Simulation summary

| crystal | space group | case | theory | remark | result |
|---|---|---|---|---|---|
| HfC | Fm-3m | Ni migration by the vacancy mechanism, on Hf's site, paired with a vacancy of Hf | r2SCAN | not checked against measurements; a lower path may be missing; activation energies built on it missed their lab check | migration barrier (in all three dimensions) 4.51 eV; top of the highest hop in which the guest moves (above the lowest guest-vacancy pair) 3.09 eV |
| Mg-substituted InSb (F-43m, 1.56% Mg occupancy on the In site, 2.3×10²⁰ cm⁻³) | - | periodic doping, neutral charge state, lattice vectors held at pristine r2SCAN+rVV10 values, SOC off | r2SCAN | the same calculation in HSE06 missed its lab check | theoretical change in the band gap (undoped host with as many holes in jellium) 0.002 eV; rise of the absorption edge (undoped host with as many holes in jellium) 0.259 eV; optical effective mass (undoped host with as many holes in jellium) 0.365 m_e; unscreened plasma energy (undoped host with as many holes in jellium) 0.922 eV |
| monoclinic Ga1 In1 O4 Zn1 | P2/m, #10 | defect pair of a zinc-on-gallium antisite defect and substitutional tungsten on the indium site, with an ordered cation distribution, In sublattice site surrounded by 6 O at 2.19 Å on average, net spin moment 1 μB when the charge is +1 and 2 μB when it is 0, in a metastable geometry when it is +1 | DD-r2SCAN | from an extrapolated curve; such barriers missed their lab check, and real ones can be far lower | classical capture barrier from the configuration-coordinate curves (hole capture at charge 0) 1.74 eV |
| solution-phase (water) cleavage of Ge-H in cluster Ge(SiH3)3-H representing SiGe, by HF accompanied by H3O⁺ | - | microsolvated by 3 additional H2O, c(preassociated etchant) = 1 mol/L, direct path without an adduct | ωB97M-V/C-PCM//B3LYP-D4 | this method missed its lab check | Gibbs energy of the reactant complex relative to the separated reactants (25 °C) 44.2 kJ/mol; Gibbs energy of the transition state relative to the separated reactants (Ge-F forms, Ge-H breaks and 3 H transfers, 25 °C) 149.0 kJ/mol; Gibbs energy of the product complex relative to the separated reactants (25 °C) 26.2 kJ/mol |
| wurtzite AlN | P63mc | Li on Al's site next to Mg on Al's site, charge -1, spin 1, about Cs symmetry, nucleus: Mg with 4 N at 2.01 to 2.05 Å, part of the defect, 2.02 Å from the atom with the most spin | PBEsol on HSE06 geometries | the isotropic part lacks core polarization | isotropic ²⁵Mg hyperfine coupling a 1.56 MHz; axial ²⁵Mg hyperfine coupling b (A∥ = a + 2b) -0.30 MHz |
| Be-substituted AlAs (F-43m, 3.12% Be occupancy on the Al site, 6.8×10²⁰ cm⁻³) | - | periodically repeated neutral dopants, lattice constants fixed at the undoped r2SCAN values, no SOC | LAK on r2SCAN geometries | the same calculation in HSE06 missed its lab check | optical effective mass (undoped host with as many holes in rigid bands) 0.568 m_e; unscreened plasma energy (undoped host with as many holes in rigid bands) 1.29 eV |
| amorphous mixed oxide of indium, gallium and zinc in the atomic proportions 2:3:1 | - | O atom (bonded to 1 In and 2 Ga; 3.97 Å from the defect) at an O vacancy holding one H (charge +1; as H on metal; the missing O was bonded to 1 In, 1 Ga and 2 Zn; nearest metals Zn at 1.9 Å, Zn at 2.0 Å, Ga at 2.1 Å, In at 2.4 Å and In at 3.3 Å) | LAK on r2SCAN geometries | such values missed their lab check; a learned potential made the glass | quadrupole coupling C_Q of ¹⁷O 4.39 MHz |
| amorphous ternary oxide containing gallium and zinc in a mole ratio of 1 to 2 | - | O atom (bonded to 2 Ga and 1 Zn; 3.25 Å from the defect) at interstitial H (charge -1; as a hydroxyl; nearest metals Zn at 2.5 Å, Ga at 2.5 Å, Zn at 2.6 Å, Ga at 2.7 Å and Zn at 2.8 Å) | LAK on r2SCAN geometries | such values missed their lab check; a learned potential made the glass; it may ionize in a larger cell; metals trap two of the electrons, and in HSE06 such forms are almost never as stable as charge +1 | quadrupole coupling C_Q of ¹⁷O 3.92 MHz |
| monoclinic ZrO2 | P21/c | F on O's site next to Ti on Zr's site, charge 0, spin 1/2, on the O site with 3 Zr at a mean 2.09 Å, about C1 symmetry, nucleus: O with 1 Ti at 2.03 Å and 2 Zr at 2.05 to 2.11 Å, 2.03 Å from the atom with the most spin | r2SCAN on HSE06 geometries | in a test radical the isotropic part was over 25% off the all-electron value | isotropic ¹⁷O hyperfine coupling a 2.16 MHz; axial ¹⁷O hyperfine coupling b (A∥ = a + 2b) -1.83 MHz |
| amorphous In-Zn oxide (In:Zn = 5:1) | - | O atom (bonded to 4 In; 3.58 Å from the defect) at interstitial H (charge -1; as a hydroxyl; nearest metals In at 2.6 Å, In at 3.0 Å, In at 3.0 Å, In at 3.3 Å and In at 3.3 Å) | HSE06 on r2SCAN geometries | such values missed their lab check; a learned potential made the glass; the structure isn't a minimum in HSE06; it may ionize in a larger cell; metals trap two of the electrons, and in HSE06 such forms are almost never as stable as charge +1; includes a lasting rearrangement of the glass | quadrupole coupling C_Q of ¹⁷O 2.15 MHz |
| C–SiH2 bond scission in cyclo[C(CH3)(SiH2)CHCHCHCH]* giving (MeCp)* + SiH2* on Si-terminated HfSi(210) (lattice axes b < c < a) | - | - | rev-vdW-DF2 | - | C-Si distance in the transition state (breaking bond) 2.94 Å; magnitude of the transition state's imaginary frequency (rigid slab) 32 cm-1; net Bader charge on the adsorbate in the transition state -0.81 e; zero-point correction to the forward barrier -0.01 eV |
| tetragonal Mo1 Si2 | I4/mmm, #139 | hafnium diffusion via vacancies, on the Mo sublattice, in a pair with one Mo vacancy | optB86b-vdW on r2SCAN geometries | not checked against measurements; an upper bound; activation energies built on it missed their lab check | migration barrier (within the (001) plane) 5.75 eV; upper bound on the migration barrier (in all three dimensions) 8.39 eV; top of the highest hop in which the guest moves (above the lowest guest-vacancy pair) 3.96 eV |
| (10-10) surface of GaN with one NH2 group on each outermost gallium atom and one hydrogen atom on each outermost nitrogen atom | - | reaction NH2* + HCOOH → O2CH* + NH3 (surface group's replacement), simulation box cross-sectional area: 0.99 nm2 | rev-vdW-DF2//r2SCAN+rVV10 | not checked against measurements; a barrierless path may exist; a higher saddle may lie on the way; the saddle covers only a later part of the step; the saddle covers only part of the step | reverse barrier (from the adsorbed products) 0.58 eV |
| 2Si+1Ga-backed N dangling-bond trap near Si3N4 on polar-face GaN | - | 1.4 Å into amorphous Si3N4 from interface 1 (Ga face, (0001), of GaN) | TASK | one site in one model; the glass itself may hold the carrier; the carrier is trapped on other atoms nearby; the same calculation in HSE06 missed its lab check | transition level above valence band of GaN (0/-1) 0.78 eV |
| Ru(0001) with one hcp-bound O atom per four top-layer Ru atoms (2×2 periodicity) | - | Cl atom (in Cl3Si; bonded to Si; Cl-Si 2.05 Å) of the adsorbed product of the step Si2Cl6 → SiCl3* + SiCl3* (SiCl3 = trichlorosilyl), adsorbed at an areal density of 0.99/nm² | r2SCAN on r2SCAN+rVV10 geometries | the product may have lower forms | Bader charge of Cl (ground state) -0.73 e; Bader charge of Cl (with the core hole, counting its charge) -0.04 e; adsorbate's gain of Bader electrons with the core hole (which overstates the charge transfer) 0.71 |
| amorphous In-Ga-Zn oxide (In:Ga:Zn = 2:1:2) | - | O atom (bonded to 3 In and 1 Ga; to 4 In without the defect; 3.46 Å from the defect) at an O vacancy holding two H (charge 0; as two H on metals; the missing O was bonded to 1 In, 1 Ga and 1 Zn; nearest metals Ga at 1.7 Å, Zn at 2.1 Å, In at 2.2 Å, Zn at 3.4 Å and Ga at 3.5 Å) | r2SCAN | such values missed their lab check; a learned potential made the glass | quadrupole coupling C_Q of ¹⁷O 3.04 MHz; field-gradient asymmetry η 0.76 |
| amorphous mixed oxide of indium, gallium and zinc in the atomic proportions 4:1:1 | - | In atom (bonded to 6 O; 3.59 Å from the defect) at an O vacancy (charge 0; the missing O was bonded to 3 In and 1 Zn; nearest metals In at 1.9 Å, In at 2.2 Å, Zn at 2.5 Å, In at 2.6 Å and Ga at 3.2 Å) | HSE06 on r2SCAN geometries | such values missed their lab check, which had only other elements; a learned potential made the glass | quadrupole coupling C_Q of ¹¹⁵In 262 MHz |
| reaction AlH2(N(CH3)3)* → AlH(N(CH3)3)* + H* on Al-terminated D023-ZrAl3(110) | - | - | r2SCAN+rVV10//rev-vdW-DF2 | the same calculation in rev-vdW-DF2 missed its lab check | activation barrier from the adsorbed reactant 0.43 eV |
| the reaction 3 Al(C2H5)3(g) + 2 NiCp(NO)(g) → Ni2Al3(s) + 2 CH2CHCHCH2(g) + 6 C2H4(g) + 3 C2H6(g) + 2 CO(g) + 1/2 H2(g) + N2(g) | - | - | ωB97M(2) with measured sublimation enthalpies and rev-vdW-DF2's formation energy of the solid | the same calculation in ωB97M-V missed its lab check | reaction enthalpy at 298 K -2.11 eV |
| Hf2Si2O5N2 (amorphous) | - | reaction Si-O + HBr → Si-Br + H-O of one molecule with one Si-O bond, Si–O scission at a site chosen as representative, 1.59 Å bond, target Si bound to 4 O, leaving-group O shared by 1 Si and 1 Hf with a bridging angle of 129° | PBE0-D3(BJ) on r2SCAN+rVV10 geometries | the same calculation in r2SCAN+rVV10 missed its lab check on reaction energies; a learned potential made the glass; other bonds change too; the search is unsure in glasses with a metal; the molecule splits at another bond first; the attacked bond doesn't fully break | reaction energy (from the free gas and the empty glass, negative if favourable) 0.58 eV |
| fluorinated m-HfO2(-111) with 18.3 F/nm² | - | top Hf atom (originally bonded to 6 F; already out on the surface, 6.3 Å from its lattice site) carrying 1 OH (the surface has 1 F fewer), on a reconstructed surface, cell area 1.31 nm² | r2SCAN+rVV10 | the surface has many rebuilt forms, and lower ones may exist; the surface is metastable, as it has a lower form | Bader charge of the Hf atom 2.84 e; total Bader charge of the ligands -0.65 e; outward displacement of the Hf atom -1.31 Å; length of the Hf atom's shortest bond to the surface 2.09 Å; number of the Hf atom's remaining bonds to the surface 3 |
| cubic Al1 Nb3 | Pm-3n, #223 | freestanding [111]-oriented nanowire, 0.45 nm in diameter,, wire stoichiometry Al2Nb6, 8 atoms in the 1D unit cell | r2SCAN | partly reconstructed from the ideal cut; magnetic here, unlike the bulk, perhaps spuriously; functionals differ widely on its moments; another spin state competes; another spin state is nearly tied, and may conduct very differently | largest atomic magnetic moment 1.45 μB; lowest atomic magnetic moment (negative if opposed to the largest) -0.55 μB; net sum of the atomic magnetic moments (per 8-atom cell) 1.53 μB |
| one N atom on free-standing monolayer h-BN with an O-substituted single B vacancy (its 3 rim atoms replaced by O) | - | - | RPBE-D3(0) on r2SCAN+rVV10 geometries | barely checked against measurements; a lower state that displaces an atom of the sheet isn't counted | binding energy (at its deepest site, against the free atom, positive if bound) 0.77 eV |
| bare Rh(111) | - | reaction OMe* → H2C=O* + H* (ligand's decomposition on a metal; following MeOH → OMe* + H), 0.99 nm² cell | transition-state theory on r2SCAN+rVV10 | r2SCAN+rVV10's magnetism here may be an artefact | log10 of the rate constant of crossing the barrier in s⁻¹ (100 °C) 6.7; log10 of the rate constant of crossing the barrier in s⁻¹ (200 °C) 8.0; log10 of the rate constant of crossing the barrier in s⁻¹ (300 °C) 8.8; log10 of the rate constant of crossing the barrier in s⁻¹ (400 °C) 9.4 |